DFT results

Al-doped coincidence interface between Ru(0001) and Ti(0001), lowest-energy site, 1 solute per 1.01 nm², 16:13 coincidence of surface cells, 13.9° rotation, Ti strained 2.2% and 2.2% by r²SCAN (remark: an idealized interface, with no sites tried inside the Ti) -> nearest Ru neighbour distance from the Al solute 2.61 Å, Bader partial charge of the Al impurity atom 2.03 e, Hirshfeld-partitioned magnetic moment of solute Al 0.00 Bohr magnetons, atomic volume of the Al solute (Voronoi) 13.9 Å^3